{"formula": "monoclinic HfO2", "sg": "P21/c", "case": "C on O's site next to Sc on Hf's site, charge 0, spin 1/2, on the O site with 3 Hf at a mean 2.08 Å, about C1 symmetry, nucleus: Hf with 7 O at 2.03 to 2.23 Å, 3.13 Å from the atom with the most spin", "xc": "DD-PBE0 on HSE06 geometries", "net spin on the atom (in its Voronoi cell) [electrons]": 0.011}
{"formula": "4H-SiC", "sg": "P63mc", "case": "Si_C–B_C pair, 4H polytype, charge 0, spin 1/2, on the quasi-cubic site of C and the quasi-cubic site of C, about C1 symmetry, nucleus: Si with 4 Si at 2.16 to 2.20 Å, part of the defect, 2.95 Å from the atom with the most spin", "xc": "PBEsol on HSE06 geometries", "net spin on the atom (in its Voronoi cell) [electrons]": 0.164}